First-principles data

DFT-r2SCAN run on Sc2Pd4GeSi (Amm2) finished: field gradient Vzz (Ge) = 4.03 ×10²¹ V/m², field gradient's asymmetry (Ge) = 0.43, quadrupole coupling size (Ge) = 19.1 MHz, highest NQR line (Ge) = 3.14 MHz, field gradient Vzz (Si) = -1.12 ×10²¹ V/m², field gradient's asymmetry (Si) = 0.84
r2SCAN+rVV10 run on K5InBr6 (No. 12) finished: field gradient Vzz (In) = -0.034 ×10²¹ V/m², field gradient's asymmetry (In) = 0.54, quadrupole coupling size (In) = 0.639 MHz, highest NQR line (In) = 0.104 MHz
r2SCAN+U run on Ba2Ti2O5 (No. 47) finished: field gradient Vzz (Ba) = -6.11 ×10²¹ V/m², field gradient's asymmetry (Ba) = 0.08, quadrupole coupling size (Ba) = 34.9 MHz, highest NQR line (Ba) = 17.5 MHz
r2SCAN+rVV10 run on CsKSnSe2S (C2/m) finished: field gradient Vzz (Cs) = 5.17 ×10²¹ V/m², field gradient's asymmetry (Cs) = 0.23, quadrupole coupling size (Cs) = 0.429 MHz, highest NQR line (Cs) = 0.091 MHz, field gradient Vzz (K) = -0.39 ×10²¹ V/m², field gradient's asymmetry (K) = 0.38
DFT-r2SCAN run on ScTi2SnC (P4/mmm) finished: field gradient Vzz (Sc) = -8.77 ×10²¹ V/m², field gradient's asymmetry (Sc) = 0.00, quadrupole coupling size (Sc) = 46.7 MHz, highest NQR line (Sc) = 10.0 MHz, field gradient Vzz (Ti) = -12.7 ×10²¹ V/m², field gradient's asymmetry (Ti) = 0.05
DFT-r2SCAN run on K3Tl3SnO8 (No. 166) finished: field gradient Vzz (Sn) = 4.93 ×10²¹ V/m², field gradient's asymmetry (Sn) = 0.00
DFT-r2SCAN run on ScHf3N (No. 31) finished: field gradient Vzz (Sc) = -1.56 ×10²¹ V/m², field gradient's asymmetry (Sc) = 0.86, quadrupole coupling size (Sc) = 8.30 MHz, highest NQR line (Sc) = 1.64 MHz, field gradient Vzz (N) = -0.44 ×10²¹ V/m², field gradient's asymmetry (N) = 0.49
DFT-r2SCAN run on Y2Ag5F12 (C2/m) finished: field gradient Vzz (Y) = 11.0 ×10²¹ V/m², field gradient's asymmetry (Y) = 0.10